DFT results

When full-Heusler SnNi₂Sc is calculated with r²SCAN, the net magnetic moment μ is 0.0 Bohr magnetons per atom.